Computed values

Formula & Symmetry & Case & Theory & Result \\
\hline
RbTlPdF$_{3}$Br & Pm, monoclinic & - & r2SCAN & unit-cell parameter a 6.401 Å; unit-cell edge length b 3.854 Å; lattice constant c 6.532 Å; mass density 5.654 g/cm³; average nearest-neighbour interatomic distance 2.281 Å; conventional unit cell angle β 103.7 deg \\
CaGa2SiN4 & I-42m & at 12 GPa & r2SCAN & unit-cell parameter a 4.941 Å; lattice constant c 7.072 Å; mass density 5.072 g/cm³; average nearest-neighbour interatomic distance 1.845 Å; minimum distance from Ga to its nearest neighbors 1.952 Å; maximum distance from Ga to its first-shell neighbors 1.952 Å \\